Simulation summary

[MACE-MPA-0 (machine-learned potential)] Ru2GeSi (space group P21): G_Hill = 98.70 GPa, isotropic Young's modulus in the Voigt–Reuss–Hill (VRH) scheme = 247.1 GPa, Poisson's ratio from the Hill-averaged bulk and shear moduli = 0.252, polycrystalline longitudinal sound velocity = 5.742 km s⁻¹, polycrystalline transverse sound velocity = 3.309 km s⁻¹, elastic-constant Debye temperature TD = 454.4 K
[LAK] TiSiC2 (space group P3m1): electron effective mass = 0.79 m_0
[PBE] Sr2TiNbO6 (space group P4/mmm), -1.6% uniaxial deformation along [100]: mean atomic volume = 12.7 Å3/atom
[PBEsol] TaNbN2 (space group P-6m2), +3% biaxial strain in the (0001) plane: near-Fermi-level density of states (DOS, window half-width ≈ 0.2 eV) = 0.231 states/eV per atom, mean carrier speed at the Fermi energy = 4.921 10⁵ m/s, strain-induced change in total energy = 42.23 meV atom⁻¹, ⟨σ∥⟩ (tension positive) = 20.49 GPa
[r²SCAN] MgZnO2 (space group R-3m): static dielectric constant ε0 = 15.7
[GW (G₀W₀@PBEsol)] Na2HgO2 (space group I4/mmm), +1.2% shear, axes [100] and [001]: calculated minimum vertical band gap = 3.628 eV
[PBE] WTiCAl (space group R3m): mass per unit volume = 8.180 g/cm3, average nearest-neighbor distance = 2.282 Å, cell length a = 3.029 Å, lattice parameter c = 20.75 Å, average nearest-neighbor distance at the 12-coordinate Al site = 2.954 Å
[PBE] Sb2CO (space group P-6m2), at 15 GPa: mean atomic volume = 14.5 Å3/atom
[LDA] SbCl3, ultrathin sheet: electron effective mass = 0.66 m_0
[GFN1-xTB (tight binding)] Sn5GeSi4 (space group R3m), (11-20) biaxial strain, ε = +2%: strain-induced change in total energy = 5.570 meV atom⁻¹, ⟨σ∥⟩ (tension positive) = 1.644 GPa
[r²SCAN] rock-salt SrO (space group Fm-3m): G_Hill = 59.95 GPa, isotropic Young's modulus in the Voigt–Reuss–Hill (VRH) scheme = 148.2 GPa, C11 = 185.0 GPa, C12 = 47.94 GPa, C44 = 54.83 GPa [lab value: shear modulus = 59 GPa (cubic, 293 K, polycrystal average from single-crystal data), Young's modulus = 142.3 GPa (300 K, Hill average of single-crystal elastic constants), C11 = 168.2 GPa (single crystal, 240 K), C12 = 43.5 GPa (cubic, single crystal, 300 K), C44 = 55.6 GPa (rocksalt)]
[PBEsol] InGa5P3As3 (space group Cm), (001) biaxial strain, ε = -1.5%: direction-averaged hole mass mh (harmonic mean) = 0.165 m_0, strain-induced change in total energy = 4.592 meV atom⁻¹, ⟨σ∥⟩ (tension positive) = -2.160 GPa
[PBEsol] ZrW2VSi4 (space group Pm): average nearest-neighbor distance at the 7-coordinate V site = 2.506 Å
[PBE] Ca2In2O5 (space group Pmm2) (remark: doubtful: it includes the strain energy of another functional's geometry): relative energy vs. the Ima2 polymorph = 47.39 meV atom⁻¹
[PBE] GeSn2O3 (space group P21/m): mean atomic volume = 18.3 Å3/atom
[PBE] GaSiTaO6 (space group P4_2nm), P = 7.5 GPa: electron effective mass = 0.88 m_0